DFT results

[r²SCAN] La2InGe (space group Amm2): formation energy = -0.80 eV per atom
[r2SCAN+rVV10] (NO)(SO3Cl) (space group P21/c): volume = 15.1 Å³ per atom
[r²SCAN] Zr3Ni4Al2 (space group C2/m): resistivity times mean free path along worst axis = 23.1 ×10⁻¹⁶ Ω m²
[r2SCAN+U] Rb3CaMn2F9 (space group P-3m1): nearest neighbours (Mn–F) = 2.11 Å, nearest neighbours (Ca–F) = 2.22 Å, nearest neighbours (Rb–F) = 3.02 Å
[r²SCAN] CaY₂Pt₃ (space group P4/mmm): permittivity at 633 nm (ε1) = -8.6, permittivity at 633 nm (ε2) = 13
[r²SCAN] CrIr₂ (space group Pnma): shear modulus = 177 GPa, Young's modulus = 435 GPa, Poisson ratio = 0.23, density = 17.8 g/cm³, hydrostatic bulk modulus = 268 GPa, universal anisotropy index = 0.03
[r²SCAN] Mg₄WRh₅ (space group P4/mmm): states at Fermi level with spin-orbit coupling = 0.53 per eV per atom, cohesive energy with spin-orbit coupling = 4.46 eV/atom
[r²SCAN] Y₂CuZn₄Al₃ (space group P4̄m2): states at the Fermi level per eV per atom of its element (Y 4d) = 0.71, states at the Fermi level per eV per atom of its element (Cu 3d) = 0.10, states at the Fermi level per eV per atom of its element (Zn 3d) = 0.012, states at the Fermi level per eV per atom of its element (Al 3p) = 0.30
[r²SCAN] Ca₅PdPt₂ (space group I4/mcm): field gradient Vzz (Pd) = -1.89 ×10²¹ V/m², field gradient's asymmetry (Pd) = 0.00, quadrupole coupling size (Pd) = 30.2 MHz, highest NQR line (Pd) = 9.07 MHz
[r2SCAN+U] Ac2NpO6 (space group Pnnm): magnetic moment = 0.11 μB per atom
[r²SCAN] TbGa (space group Cmcm): electrons per atom (filled shells, Tb 5d) = 2.0, band centre from the Fermi level (filled shells, Tb 5d) = -1.55 eV, electrons per atom (filled shells, Ga 4s) = 1.1, band centre from the Fermi level (filled shells, Ga 4s) = -6.12 eV, electrons per atom (filled shells, Ga 4p) = 2.4, band centre from the Fermi level (filled shells, Ga 4p) = -1.75 eV
[r²SCAN] ScHfNi10 (space group Pmmm): site moments (Sc) = -0.09 μB, site moments (Hf) = -0.08 μB
[r2SCAN+rVV10] C10H10Br2Cl4N2O2U (space group C2/m): mean Bader basin volume (Cl) = 31.8 Å³
[r2SCAN+U] CoPt₂O₆ (space group P3̄1m): volume = 10.7 Å³ per atom
[r²SCAN] Sc₂Rh₅GaB₂ (space group P4/mbm): plasma frequency = 2.55 eV, rms Fermi velocity = 3.65 ×10⁵ m/s, resistivity times mean free path = 29.6 ×10⁻¹⁶ Ω m², lowest plasma frequency = 2.00 eV, highest plasma frequency = 3.40 eV, resistivity times mean free path along best axis = 18.1 ×10⁻¹⁶ Ω m²
[HSE06] NaTlCa₂O₄ (space group Imma): calculated band gap = 2.59 eV
[r2SCAN+rVV10 shifted to the HSE06 gap] SO₂Cl₂ (space group Fdd2): refractive index at 589 nm (along a) = 1.77, refractive index at 589 nm (along b) = 1.66, refractive index at 589 nm (along c) = 1.72
[r2SCAN+rVV10] K₄NpS₅ (space group I4/m): formation energy = -1.39 eV per atom
[r²SCAN] PdPtAl (space group Pnma): reflectance (450 nm) = 52 %, reflectance (550 nm) = 59 %, reflectance (633 nm) = 59 %, reflectance (650 nm) = 59 %
[r²SCAN] TlBe₂F₅ (space group C2/c): mean Bader charge (Tl) = 0.92 e, mean Bader charge (Be) = 1.78 e, mean Bader charge (F) = -0.90 e
[r²SCAN] La₃Mg₇Ir₄ (space group C2/m): electrons per atom (filled shells, La 5d) = 2.5, band centre from the Fermi level (filled shells, La 5d) = -2.51 eV, electrons per atom (filled shells, La 4f) = 0.2, band centre from the Fermi level (filled shells, La 4f) = -1.75 eV, electrons per atom (filled shells, Ir 5d) = 8.5, band centre from the Fermi level (filled shells, Ir 5d) = -2.32 eV
[r²SCAN] Gd2Te4O11 (space group C2/c): electrons per atom (filled shells, Te 5p) = 1.9, band centre from the valence band top (filled shells, Te 5p) = -4.24 eV, electrons per atom (filled shells, O 2p) = 5.0, band centre from the valence band top (filled shells, O 2p) = -2.57 eV
[r2SCAN+rVV10] C14H18F6N2O2 (space group P-1): mean Bader charge (C) = 0.60 e, mean Bader charge (H) = 0.03 e, mean Bader charge (O) = -1.21 e, mean Bader charge (N) = -1.28 e, mean Bader charge (F) = -0.68 e
[r²SCAN] ScTa4S8 (space group P63/mmc): states at the Fermi level = 0.34 per eV per atom